| compound | system | method | remark | molecular adsorption energy, E(surface + molecule) − E(surface) − E(molecule) [eV] |
|---|---|---|---|---|
| bare Cu(111) | tetrakis(dimethylamido)hafnium adsorbed on a full inhibitor layer of trichloro(propyl)silane (bound by Si(nPr)Cl3 → SiC3H7Cl2* + Cl*; 2.0 per nm²), 1.48 nm² cell | rev-vdW-DF2//r2SCAN+rVV10 | not checked against measurements | -0.64 |
| methylated amorphous SiO2 (a model of SiOCH), with 2.8 Si-CH3 and 1.4 OH per nm² | dicarbonyl(cyclopentadienyl)cobalt adsorbed, 1.45 nm² cell | ωB97M-V//r2SCAN+rVV10 | not checked against measurements; one patch of a glass that a learned potential made; the slab may have a lower form | -0.81 |
| NH2/NH-terminated amorphous Si3N4 (4.3 NH2/nm², 4.3 NH/nm²) | tetrakis(dimethylamido)hafnium adsorbed on a full inhibitor layer of methanesulfonic acid (bound by MeSO3H + NH2* → CH3SO3* + NH3; 3.4 per nm²), less one molecule per cell,, lateral cell area: 1.16 nm² | ωB97M-V//r2SCAN+rVV10 | not checked against measurements; one patch of a glass that a learned potential made; the slab has a lower form | -1.15 |
| a-Al2O3 slab with 7.2 surface OH per nm² | Mo(CO)6 adsorbed on a full inhibitor layer of benzotriazole (bound by benzotriazole + OH* → C6H4N3* + H2O; 3.6 per nm²), less one molecule per cell,, lateral cell area: 1.11 nm² | ωB97M-V//r2SCAN+rVV10 | not checked against measurements; includes a rearrangement of the surface; one patch of a glass that a learned potential made; the slab has a lower form | -0.88 |
| bare Ru(0001) surface | HfI4 adsorbed on a full inhibitor layer of (dimethylamino)trimethylsilane (bound by SiMe3(NMe2) → SiC5H14N* + ½ H2; 1.9 per nm²), less one molecule per cell,, lateral cell area: 1.57 nm² | rev-vdW-DF2//r2SCAN+rVV10 | not checked against measurements | -4.32 |
| clean TiN (100) facet | (2,4-dimethylpentadienyl)(ethylcyclopentadienyl)ruthenium adsorbed on a full inhibitor layer of acetic acid (bound by AcOH → C2H3O2* + ½ H2; 5.6 per nm²), lateral cell area: 1.78 nm² | r2SCAN+rVV10 | not checked against measurements; its electronic state is in doubt | -0.63 |
| bare Mo(110) surface | dicarbonyl(methylcyclopentadienyl)(nitrosyl)molybdenum adsorbed on a full inhibitor layer of butanethiol (bound by BuSH → C4H9S* + ½ H2; 5.9 per nm²), lateral cell area: 1.54 nm² | rev-vdW-DF2//r2SCAN+rVV10 | not checked against measurements | -0.39 |
| bare W(110) | tetrakis(dimethylamido)hafnium adsorbed on a full inhibitor layer of methanethiol (bound by MeSH → CH3S* + ½ H2; 8.1 per nm²), less one molecule per cell,, 1.48 nm² cell | optB88-vdW//r2SCAN+rVV10 | not checked against measurements; the reference layer relaxed to a lower form | -0.97 |
| model Ru native oxide: disordered RuO2 overlayer on Ru(0001), 3.8 OH per nm² | tetrakis(dimethylamido)hafnium adsorbed on a full inhibitor layer of acetic acid (bound by AcOH + OH* → C2H3O2* + H2O; 3.8 per nm²), less one molecule per cell,, lateral cell area: 1.57 nm² | r2SCAN+rVV10 | not checked against measurements; a better pose may have been missed; one patch of a glass that a learned potential made; the reference layer relaxed to a lower form | -1.11 |
| a-HfO2 slab with 6.7 surface OH per nm² | HfI4 adsorbed on a full inhibitor layer of acetic acid (bound by AcOH + OH* → C2H3O2* + H2O; 6.7 per nm²), lateral cell area: 1.19 nm² | rev-vdW-DF2//r2SCAN+rVV10 | not checked against measurements; one patch of a glass that a learned potential made | -1.45 |